Within HSE06 hybrid DFT, K2TiO3 (Cmcm) is found to have an electronic permittivity of 2.95, a lowest optical vibration at Γ of 46 cm⁻¹ and a highest vibration at Γ, with the longitudinal shift of 876 cm⁻¹.
Within r2SCAN meta-GGA, Tl2CdSnTe4 (#121) is found to have an electronic permittivity of 11.74.
Experiment gives BeTe (F-43m) an electronic permittivity of 7 (zinc blende, 298 K, infrared reflection). Within r2SCAN meta-GGA, zinc blende beryllium telluride is found to have an electronic permittivity of 6.88, a lowest optical vibration at Γ of 455 cm⁻¹, a highest vibration at Γ, with the longitudinal shift of 496 cm⁻¹ and a polar coupling factor 1/ε∞ − 1/ε0 of 0.0231.
HgBeTe2 (#122) was studied in r2SCAN meta-GGA, where its electronic permittivity equals 9.52, its lowest optical vibration at Γ equals 33 cm⁻¹, its highest vibration at Γ, with the longitudinal shift equals 446 cm⁻¹ and its polar coupling factor 1/ε∞ − 1/ε0 equals 0.0390.
Within HSE06 hybrid DFT, MgBeTe2 (#122) is found to have an electronic permittivity of 5.95, a lowest optical vibration at Γ of 69 cm⁻¹ and a highest vibration at Γ, with the longitudinal shift of 461 cm⁻¹.
Within r2SCAN meta-GGA, Tl2HgSiSe4 (#121) is found to have an electronic permittivity of 8.64.
Cs2AgAlF6 (#225) was studied in r2SCAN meta-GGA, where its electronic permittivity equals 2.43, its lowest optical vibration at Γ equals 77 cm⁻¹ and its highest vibration at Γ, with the longitudinal shift equals 604 cm⁻¹.
Within r2SCAN meta-GGA, cubic double perovskite Ba2YBiO6 is found to have an electronic permittivity of 4.31, a lowest optical vibration at Γ of -103 cm⁻¹ and a highest vibration at Γ, with the longitudinal shift of 719 cm⁻¹.
Experimentally, ZnSe (F-43m) has an electronic permittivity of 6. cubic zinc selenide was studied in r2SCAN meta-GGA, where its electronic permittivity equals 6.39.
K2SeO3 (#147) was studied in HSE06 hybrid DFT, where its electronic permittivity equals 2.39, its lowest optical vibration at Γ equals 77 cm⁻¹ and its highest vibration at Γ, with the longitudinal shift equals 852 cm⁻¹.
Ba2BiCl (#166) was studied in r2SCAN meta-GGA, where its electronic permittivity equals 6.85.